{"compound": "Ac2CuP2O", "space_group": "C2/m, No. 12", "method": "HSE06", "calculated least direct gap [eV]": 0.61, "calculated band gap with spin-orbit coupling [eV]": 0.48, "calculated least direct gap with spin-orbit coupling [eV]": 0.61}
{"compound": "La2Zn2O5", "space_group": "Pnma, No. 62", "method": "r2SCAN", "calculated least direct gap [eV]": 2.27}
{"compound": "C16H12Ca3N2O16", "space_group": "P-1", "method": "r²SCAN+rVV10", "calculated least direct gap [eV]": 3.26}
{"compound": "scheelite-type SrWO4", "method": "HSE06", "calculated least direct gap [eV]": 6.07, "calculated band gap with spin-orbit coupling [eV]": 6.03, "calculated least direct gap with spin-orbit coupling [eV]": 6.03}
{"compound": "Rb7SmFe6O2(PO4)8", "space_group": "P-1, No. 2", "method": "r²SCAN+U", "remark": "4f levels left out", "calculated least direct gap [eV]": 2.58}
{"compound": "Na2CuMnBr6", "space_group": "P1, No. 1", "method": "HSE06", "calculated least direct gap [eV]": 1.80}
{"compound": "BaYS2F", "space_group": "P4/mmm, No. 123", "method": "HSE06", "calculated least direct gap [eV]": 3.22, "calculated band gap with spin-orbit coupling [eV]": 2.86}
{"compound": "Li7Ti5O12", "space_group": "P1, No. 1", "method": "HSE06", "calculated least direct gap [eV]": 1.64}
{"compound": "Cr2(PO4)3", "space_group": "R-3c, No. 167", "method": "HSE06", "calculated least direct gap [eV]": 0.12}
{"compound": "Rb2NaGdF6", "space_group": "Fm-3m", "method": "r2SCAN", "calculated least direct gap [eV]": 6.51}
{"compound": "Rb2RuCl2F4", "space_group": "C2/m, No. 12", "method": "HSE06", "calculated least direct gap [eV]": 2.24}
{"compound": "Sr2MnAsO6", "space_group": "I4/m, No. 87", "method": "HSE06", "calculated least direct gap [eV]": 2.57}